Calculated properties

Co₃Pd (Imm2, #44), uniaxial strain ε = -1% along [100] by PBEsol → V/N 11.5 Å3/atom